We ran r2SCAN+SOC on electrons in Rb2TiBr6 in Fm-3m (remark: The undoped crystal's own electrons and holes change the coefficient by 10 μV/K or more up to 10¹⁸ per cm³ at 900 K, and the second set's often at heavier doping and lower temperature too. Those values hang on the gap, and on giving electrons and holes the same relaxation time. r2SCAN usually makes a gap too narrow. HSE06 gives these bands a gap of 2.51 eV) and found that its Seebeck coefficient α for a doping density of 1e+18/cm³ at 300 K is -734 μV K⁻¹, its Seebeck coefficient α for a doping density of 1e+19/cm³ at 300 K is -536 μV K⁻¹, its Seebeck coefficient α for a doping density of 1e+20/cm³ at 300 K is -338 μV K⁻¹ and its Seebeck coefficient α for a doping density of 1e+21/cm³ at 300 K is -144 μV K⁻¹.

We ran r2SCAN+U on silver iron vanadium oxide (AgFeV2O7) in P-1, No. 2 and found that its max. phonon frequency is 1034 cm⁻¹, its highest zone-centre LO frequency is 1026 cm⁻¹, its mean vibrational frequency is 367 cm⁻¹, its first-moment Debye temperature is 704 K, its largest gap in the phonon spectrum is 162 cm⁻¹ and its zero-point energy correction is 68.2 meV per atom.

We ran r2SCAN+rVV10 on Ba6TeS5 in C2/m, No. 12 (600 K) and found that its intragranular κ_lat along the a axis (grain size 100 nm) is 1.1 W/m-K, its b-axis lattice thermal conductivity of a single 100 nm grain is 1.0 W/m-K and its intragranular κ_lat along the c axis (grain size 100 nm) is 1.2 W/m-K.

We ran DFT (r2SCAN) on La3AuGeS7 in P63, No. 173 and found that its highest polar LO phonon frequency is 424 cm⁻¹.

We ran DFT (r2SCAN) on Ho(TeO3)Cl in Pnma, No. 62 and found that its E_f is -2.37 eV/atom.

We ran DFT (r2SCAN) on skutterudite IrAs3 and found that its average self-force constant of Ir is 322 N/m and its average self-force constant of As is 220 N/m.

We ran DFT (r2SCAN) on Ce3CdAlS7 in P63 (at 300 K) and found that its intragranular κ_lat along the a axis (grain size 100 nm) is 0.87 W/m-K, its b-axis lattice thermal conductivity of a single 100 nm grain is 0.87 W/m-K and its intragranular κ_lat along the c axis (grain size 100 nm) is 1.2 W/m-K.

We ran HSE06+SOC on valence-band holes in Ba2Ta6O15(TeO3)2 in C2/m, No. 12 and found that its Seebeck coefficient α for a doping density of 1e+18/cm³ at 300 K is 690 μV K⁻¹, its Seebeck coefficient α for a doping density of 1e+19/cm³ at 300 K is 492 μV K⁻¹, its Seebeck coefficient α for a doping density of 1e+20/cm³ at 300 K is 300 μV K⁻¹ and its Seebeck coefficient α for a doping density of 1e+21/cm³ at 300 K is 142 μV K⁻¹.

When calcium bismuth oxide (CaBi2O4) in C2/m, No. 12 is calculated with r2SCAN+rVV10 (remark: without LO-TO splitting), the ω_max(Γ) is 514 cm⁻¹.

When GeTe in Pnma is calculated with r2SCAN+rVV10 and r2SCAN, the position of the strongest infrared absorption band is 135 cm⁻¹, the intensity of the strongest infrared line is 235 km/mol, the ΣI_IR is 421 km/mol and the highest polar LO phonon frequency is 185 cm⁻¹.

When CrV(PO4)2F2 in P-1, No. 2 is calculated with r2SCAN+U and HSE06, the electronic contribution to the dielectric constant is 4.10, the ionic dielectric constant is 12.2, the optical refractive index is 2.02, the linear birefringence is 0.450, the sub-bandgap reflectance is 0.115 and the high-frequency polarizability α∞ is 19.8 Å³ per formula unit.

We ran r2SCAN+SOC on electrons in CaGaN in P4/nmm (remark: The undoped crystal's own electrons and holes change the coefficient by 10 μV/K or more up to 10²¹ per cm³ at 300 K, up to 10²¹ at 600 K and up to 10²¹ at 900 K, and the second set's often at heavier doping and lower temperature too. Those values hang on the overlap, and on giving electrons and holes the same relaxation time. r2SCAN can close a real gap. HSE06 gives these bands no gap) and found that its Seebeck coefficient α for a doping density of 1e+18/cm³ at 300 K is -6 μV K⁻¹, its Seebeck coefficient α for a doping density of 1e+19/cm³ at 300 K is -5 μV K⁻¹, its Seebeck coefficient α for a doping density of 1e+20/cm³ at 300 K is -5 μV K⁻¹ and its Seebeck coefficient α for a doping density of 1e+21/cm³ at 300 K is -5 μV K⁻¹.

We ran DFT (r2SCAN) on calcium platinum nitride (Ca8PtN4) in F-43m, No. 216 and found that its vibrational contribution to the free energy at 50 K is 43 meV per atom, its vibrational contribution to the free energy at 100 K is 40 meV per atom, its vibrational contribution to the free energy at 200 K is 25 meV per atom, its vibrational contribution to the free energy at 298 K is 1 meV per atom, its vibrational contribution to the free energy at 600 K is -114 meV per atom and its vibrational contribution to the free energy at 1000 K is -326 meV per atom.

When NiCrO4 in Cmcm is calculated with r2SCAN+U, the √⟨u²⟩ per Cartesian component for Ni at 298 K is 0.072 Å, the √⟨u²⟩ per Cartesian component for Cr at 298 K is 0.067 Å and the √⟨u²⟩ per Cartesian component for O at 298 K is 0.088 Å.

We ran DFT (r2SCAN) on MgZn3O4 in Pmn21 and found that its specific heat c at T = 300 K is 0.553 J g⁻¹ K⁻¹.

When chromium niobium fluoride (CrNbF6) in P-1, No. 2 (300 K) is calculated with r2SCAN+U, the intragranular κ_lat along the a axis (grain size 100 nm) is 2.5 W/m-K, the b-axis lattice thermal conductivity of a single 100 nm grain is 1.9 W/m-K and the intragranular κ_lat along the c axis (grain size 100 nm) is 3.4 W/m-K.

We ran r2SCAN+rVV10 on barium copper zinc arsenide (Ba3Cu2Zn2As4) in P-3m1, No. 164 (300 K) and found that its lattice thermal conductivity along the a axis is 3.9 W/m-K, its b-axis lattice thermal conductivity is 3.9 W/m-K and its lattice thermal conductivity along [001] is 2.5 W/m-K.

We ran DFT (r2SCAN) on MgAs4 in P41212 and found that its average self-force constant of Mg is 66 N/m and its average self-force constant of As is 152 N/m.

We ran r2SCAN+U and HSE06 on NiV3O8 in P1 and found that its highest polar LO phonon frequency is 1049 cm⁻¹.

When lithium barium tantalum nitride (Li3Ba2TaN4) in C2/c, No. 15 is calculated with DFT (r2SCAN), the highest polar LO phonon frequency is 839 cm⁻¹.

When SrInAsO in P63mc, No. 186 is calculated with HSE06+SOC, the intrinsic S at T = 900 K (DOS scattering model) is -878 μV K⁻¹.

We ran DFT (r2SCAN) on lanthanum rhodium phosphide (LaRh2P2) in P4/nmm, No. 129 and found that its resistivity ρa at T = 300 K is 44 μΩ-cm and its ρ (I ∥ c) at 300 K is 130 μΩ-cm.

When α-SnO in P4/nmm, No. 129 is calculated with r2SCAN+rVV10, the a-axis thermal pressure coefficient at 300 K is 2.5 MPa/K, the b-axis thermal pressure coefficient at 300 K is 2.5 MPa/K and the c-axis thermal pressure coefficient at 300 K is 1.4 MPa/K.

When CoFeO(PO4) in Pnma is calculated with r2SCAN+U, the average phonon frequency of the Co atoms is 205 cm⁻¹, the average phonon frequency of the Fe atoms is 249 cm⁻¹, the average phonon frequency of the P atoms is 645 cm⁻¹ and the average phonon frequency of the O atoms is 498 cm⁻¹.